Simulation summary

Task: estimate the hybrid DFT (HSE06) result for Cd₂SeTe (space group P3m1).
Answer: calculated largest energy gap near the Fermi level 1.044 eV and calculated HOMO-LUMO energy gap ΔEHL 1.044 eV

Q: What does SCAN+rVV10 give for In4GaAs4N (space group I4/m)?
A: The DOS within ~0.4 eV of EF is 0.378 states/eV per atom.

Task: estimate the DFT (PBEsol) result for a (001) slab of Rb₂SrSnTe₄ (space group I4̄2m) (19.9 Å thick).
Answer: CBM depth below vacuum 4.29 eV

Task: estimate the DFT (PBEsol) result for LaPdGa (space group P-6m2).
Answer: E_f -0.81 eV atom⁻¹

Task: estimate the PET-OMat-S (machine-learned potential) result for a (100) slab of LaVNiP₂ (space group I4̄m2) (5.7 Å thick).
Answer: γ_surf 1.42 J/m²

Q: What does DFT (r2SCAN) give for a (110) slab of CoPd₃ (space group P4/mmm) (7.6 Å thick)?
A: The DOS within ~0.2 eV of EF is 0.833 states/eV per atom, the near-EF spin polarization is -56.42 % and the highest spin magnetic moment among all atomic sites is 2.334 μ_B.

Task: estimate the DFT (PBEsol) result for Au₃Cu₂ (space group Immm).
Answer: cell volume per atom 14.8 Å3/atom

Q: What does hybrid DFT (HSE06) give for the (100) surface of LaNiGeN (space group P4/nmm) (7.6 Å film)?
A: The calculated band-gap energy is 0.00 eV.

Task: estimate the DFT (r2SCAN) result for Ru2Ni3Al2Si3 (space group Amm2).
Answer: Debye characteristic temperature from elastic data 500.4 K

Task: estimate the DFT (PBEsol) result for a (100) slab of Ag₅Sn (space group C2/m) (9.5 Å thick).
Answer: vacuum work function 4.57 eV

Q: What does DFT-LDA give for a (100) slab of Ta₂NbGe₂ (space group P4/mbm) (3.4 Å thick)?
A: The vacuum work function is 4.71 eV.

Task: estimate the hybrid DFT (HSE06) result for a Sn_{Ge} center in ScGe (space group C2/c) (1/14 substitution).
Answer: DOS within ~0.4 eV of EF 0.394 states/eV per atom

Task: estimate the vdW-DF-C09 result for the (001) surface of Y6Rh5Ga (space group Immm) (14.5 Å film).
Answer: calculated band-gap energy 0.00 eV

Task: estimate the hybrid DFT (HSE06) result for a (110) slab of Mn₂VS₄ (space group C2/m) (9.2 Å thick).
Answer: vacuum work function 5.62 eV

Q: What does DFT (r2SCAN) give for a neutral O vacancy (next to 1 Cu) in Ba2CuO4 (space group I4/mmm) (35-atom cell)?
A: The mean radial shift ⟨Δr⟩ of the defect's first neighbours (negative if inward) is 0.178 angstrom and the maximum displacement of a host atom from its unrelaxed position is 0.188 angstrom.

Task: estimate the WC result for Nb₂TaV₂Al (space group C2/m) (remark: doubtful: it includes the strain energy of another functional's geometry).
Answer: E_f -0.06 eV atom⁻¹

Task: estimate the DFT (PBEsol) result for a V_{As}⁰ center in Ba₂GeNAs (space group P2₁/m) (40-atom cell, μi = μi(pure element)).
Answer: formation energy E_f 1.94 eV

Task: estimate the hybrid DFT (HSE06) result for BaLa₂Pt (space group R3̄m).
Answer: DOS within ~0.2 eV of EF 1.213 states/eV per atom and ⟨vF⟩ 2.011 10⁵ m/s

Task: estimate the TM result for a (110) slab of Pb₄CdS₅ (space group I4) (19.4 Å thick) (remark: doubtful: it includes the strain energy of another functional's geometry).
Answer: γ_surf 0.37 J/m²

Q: What does hybrid DFT (HSE06) give for In₄GaAs₄Sb (space group Cm)?
A: The calculated band-gap energy is 0.25 eV.

Q: What does r²SCAN+rVV10 give for a Zn_{Al} center (site 6 of 6) in CoCu₃Al₆ (space group P3m1) (1/18 substitution)?
A: The substitution energy E_sub is 0.08 eV.

Q: What does HSE12 give for a La_{Ba} center in Ba₂Pt₃ZnSi₄ (space group C222) (1/6 substitution)?
A: The DOS within ~0.4 eV of EF is 0.322 states/eV per atom.

Task: estimate the DFT (r2SCAN) result for In₂SnSiO₆ (space group P31m).
Answer: energy at which optical absorption first reaches 10 per micrometre 3.675 eV, R(589 nm) 11.73 %, refractive index at 589 nm 2.042, k at 589 nm 0.000, refractive index at 193 nm 1.951 and k at 193 nm 0.686

Task: estimate the OFR2 result for Pt₂GeSi (space group Pmc2₁).
Answer: DOS within ~0.4 eV of EF 0.262 states/eV per atom